non-crystalline Al₂O₃ with 7.2 surface OH groups per square nanometer, MoCl5 adsorbed on a full inhibitor layer of (dimethylamino)dimethyl(3,3,3-trifluoropropyl)silane (bound by SiMe2(C2H4CF3)(NMe2) + H* → SiC5H10F3* + C2H7N; 1.8 per nm²), 1.11 nm² cell; transition-state theory on optB88-vdW//r2SCAN+rVV10 (remark: not checked against measurements; one patch of a glass that a learned potential made; the slab has a lower form; with estimated vibrations); log10 of the rate constant of molecular desorption in s⁻¹ (250 °C): 11.3
non-crystalline HfO₂ with 6.7 surface OH groups per square nanometer, reaction O-H* + Hf(NMe2)4 → O-Hf(NMe2)3* + HNMe2 (Hf(NMe2)4 = tetrakis(dimethylamido)hafnium) at a full inhibitor layer of 1,2-ethanedithiol (bound by ethanedithiol + OH* → C2H5S2* + H2O; 3.3 per nm²), 1.19 nm² cell; HSE06-D3(BJ)//r2SCAN+rVV10 (remark: not checked against measurements; from a constrained structure, not a true saddle; one patch of a glass that a learned potential made); transition-state energy (relative to the separated reactants): 0.73 eV; activation barrier (from the adsorbed state): 1.64 eV; shift of the transition-state energy by the inhibitor (inhibited less uninhibited surface, each at its best site): 2.78 eV
pristine W(110), reaction MoO2Cl2 → MoO2Cl2* (between the inhibitors) at a full inhibitor layer of butanethiol (bound by BuSH → C4H9S* + ½ H2; 6.1 per nm²), less one molecule per cell,, 1.48 nm² cell, gas at 10 Pa; transition-state theory on r2SCAN+rVV10 (remark: not checked against measurements; from a constrained structure, not a true saddle; the inhibitors move aside, over an unknown barrier; the reference layer relaxed to a lower form; the top may be a constrained point on the way into the layer; with estimated vibrations); log10 of the reverse rate constant in s⁻¹ (400 °C): -14.4; log10 of the reaction probability per collision (400 °C): 0.0
non-crystalline SiO₂ with 4.1 surface OH groups per square nanometer, H2O adsorbed on a full inhibitor layer of octylphosphonic acid (bound by OctPO3H2 + OH* → PC8H18O3* + H2O; 4.1 per nm²), 1.45 nm² cell, gas at 10 Pa; transition-state theory on optB88-vdW//r2SCAN+rVV10 (remark: r2SCAN+rVV10 missed its lab check on layers' densities and losses; one patch of a glass that a learned potential made; the reference surface relaxed to a lower form; the slab has a lower form); log10 of the equilibrium fractional coverage by the intact molecule, ignoring reactions (250 °C): -4.9
pristine Ru(0001), reaction CoCp2 → C10H9Co* + H* (by C-H scission; CoCp2 = bis(cyclopentadienyl)cobalt) at a full inhibitor layer of acetic acid (bound by AcOH → C2H3O2* + ½ H2; 7.6 per nm²), 1.57 nm² cell, gas at 10 Pa; transition-state theory on rev-vdW-DF2//r2SCAN+rVV10 (remark: not checked against measurements; from a constrained structure, not a true saddle; the final products' energy is unknown; the inhibitors move aside, over an unknown barrier; with estimated vibrations); log10 of the net rate per site in s⁻¹, ignoring competing reactions (150 °C): -63.2; log10 of the net rate per site in s⁻¹, ignoring competing reactions (250 °C): -51.2; log10 of the net rate per site in s⁻¹, ignoring competing reactions (350 °C): -43.1
bare TiN(100), hydridodimethylaluminium adsorbed on a full inhibitor layer of aniline (bound by aniline → C6H6N* + ½ H2; 4.5 per nm²), 1.78 nm² cell; transition-state theory on r2SCAN+rVV10 (remark: not checked against measurements; with estimated vibrations); log10 of the rate constant of molecular desorption in s⁻¹ (150 °C): 12.6
a-MoO₃ with 4.1 OH/nm² (Mo native oxide model), reaction Ru(tmm)(CO)3 → Ru(tmm)(CO)2* + CO (Ru(tmm)(CO)3 = tricarbonyl(trimethylenemethane)ruthenium) at a full inhibitor layer of bis(dimethylamino)dimethylsilane (bound by SiMe2(NMe2)2 + H* → SiC4H12N* + C2H7N; 2.0 per nm²), less one molecule per cell,, 1.46 nm² cell, gas at 10 Pa; transition-state theory on rev-vdW-DF2//r2SCAN+rVV10 (remark: not checked against measurements; an unconfirmed saddle; one patch of a glass that a learned potential made; with estimated vibrations); log10 of the rate constant of the reaction from the adsorbed state in s⁻¹ (250 °C): -3.6
wz-CoO(0001) with 5.7 bridging OH nm⁻², as a model of the native oxide on cobalt, reaction Ru(cymene)(chd) → Ru(cymene)* + chd (Ru(cymene)(chd) = (1,3-cyclohexadiene)(p-cymene)ruthenium), 1.40 nm² cell; HSE06-D3(BJ)//r2SCAN+rVV10 (remark: r2SCAN+rVV10 missed its lab check on barriers; a higher saddle may lie on the way; a lower path may exist; the saddle covers only part of the step); activation barrier (from the adsorbed state): 2.24 eV; transition-state energy (relative to the separated reactants): 1.02 eV
hydroxylated wz-ZnO(0001) slab with a bridging OH surface density of 5.6 nm⁻², reaction Mo(CO)6 → Mo(CO)5* + CO, 1.08 nm² cell, gas at 10 Pa; transition-state theory on ωB97M-V//r2SCAN+rVV10 (remark: r2SCAN+rVV10 missed its lab check on sticking probabilities; the polar slab has an unscreened field); Arrhenius activation energy of the reaction from the adsorbed state (250 °C): 1.02 eV; log10 of the rate constant of the reaction from the adsorbed state in s⁻¹ (250 °C): 3.3; log10 of the reverse rate constant in s⁻¹ (250 °C): 4.3; log10 of the reaction probability per collision (250 °C): -9.0
pristine Co(0001), reaction Ru(EtCp)2 → Ru(EtCp)* + EtCp* (Ru(EtCp)2 = bis(ethylcyclopentadienyl)ruthenium) at a full inhibitor layer of bis(dimethylamino)dimethylsilane (bound by SiMe2(NMe2)2 → SiC6H17N2* + ½ H2; 0.7 per nm²), 1.47 nm² cell, gas at 10 Pa; transition-state theory on optB88-vdW//r2SCAN+rVV10 (remark: not checked against measurements; from a constrained structure, not a true saddle; the inhibitors move aside, over an unknown barrier; with estimated vibrations); log10 of the rate constant of the reaction from the adsorbed state in s⁻¹ (250 °C): 8.6
non-crystalline Ta₂O₅ with 4.7 surface OH groups per square nanometer, reaction O-[C5H13O2Si]* + MoCl5 → O-MoCl4* + [C5H13O2Si]Cl at a full inhibitor layer of trimethoxy(propyl)silane (bound by Si(nPr)(OMe)3 + H* → SiC5H13O2* + CH4O; 1.6 per nm²), less one molecule per cell,, 1.27 nm² cell, gas at 10 Pa; transition-state theory on r2SCAN+rVV10 (remark: not checked against measurements; a higher saddle may lie on the way; from a constrained structure, not a true saddle; one patch of a glass that a learned potential made; the slab has a lower form; with estimated vibrations); log10 of the prefactor of the reaction from the adsorbed state in s⁻¹ (400 °C): 13.2; log10 of the rate constant of the reaction from the adsorbed state in s⁻¹ (400 °C): -9.1
pristine Mo(110), reaction MoCl5 → MoCl4* + Cl* at a full inhibitor layer of butyltrihydroxysilane (bound by Si(nBu)(OH)3 → SiC4H11O3* + ½ H2; 5.2 per nm²), 1.54 nm² cell, gas at 10 Pa; transition-state theory on rev-vdW-DF2//r2SCAN+rVV10 (remark: not checked against measurements; each molecule is taken to wait as the bound ion; from a constrained structure, not a true saddle; includes a rearrangement of the surface; the adsorbed precursor is ionized, so this holds only at about one per cell; the inhibitors move aside, over an unknown barrier; the reference layer relaxed to a lower form; the top may be a constrained point on the way into the layer; with estimated vibrations); log10 of the rate constant of the reaction from the adsorbed state in s⁻¹ (400 °C): -14.7
hydrogen-passivated Si₀.₅Ge₀.₅(100)-(2×1) surface with a single H on every dimer atom, reaction Ge-H* + MoF6 → Ge-F* + MoHF5, 1.22 nm² cell; r2SCAN+rVV10 (remark: one random arrangement of the alloy); length of the new Ge-F bond in the product: 1.76 Å
bare Cu(111), reaction Hf(NMe2)4 → C8H23HfN4* + H* (by C-H scission; Hf(NMe2)4 = tetrakis(dimethylamido)hafnium) at a full inhibitor layer of 1,3-diisopropylimidazol-2-ylidene (bound by IiPr → IiPr*; 1.3 per nm²), less one molecule per cell,, 1.48 nm² cell; optB88-vdW//r2SCAN+rVV10 (remark: not checked against measurements; no path to this product was searched); reaction energy (from the separated reactants to the adsorbed products): -0.78 eV
a-Si₃N₄ slab terminated by NH₂ (4.3 nm⁻²) and NH (4.3 nm⁻²), triisobutylaluminium adsorbed, 2.33 nm² cell; transition-state theory on optB88-vdW//r2SCAN+rVV10 (remark: not checked against measurements; one patch of a glass that a learned potential made; the slab has a lower form); Arrhenius activation energy of molecular desorption (250 °C): 2.02 eV; log10 of the rate constant of molecular desorption in s⁻¹ (150 °C): -4.1; log10 of the rate constant of molecular desorption in s⁻¹ (250 °C): 0.5; log10 of the rate constant of molecular desorption in s⁻¹ (350 °C): 3.7; log10 of the rate constant of molecular desorption in s⁻¹ (450 °C): 5.9
amorphous WO₃ with 4.1 × 10¹⁴ OH/cm² (model of W native oxide), reaction C2H5O* + H2O → EtOH + OH* at a full inhibitor layer of ethanol (bound by EtOH + OH* → C2H5O* + H2O; 3.4 per nm²), 1.46 nm² cell, gas at 10 Pa; transition-state theory on ωB97M-V//r2SCAN+rVV10 (remark: r2SCAN+rVV10 missed its lab check on layers' densities and losses; a lower path may exist; one patch of a glass that a learned potential made); Arrhenius activation energy of the reaction from the adsorbed state (250 °C): 1.48 eV; log10 of the rate constant of the reaction from the adsorbed state in s⁻¹ (250 °C): 0.9; log10 of the reverse rate constant in s⁻¹ (250 °C): 9.3; log10 of the reaction probability per collision (250 °C): -11.7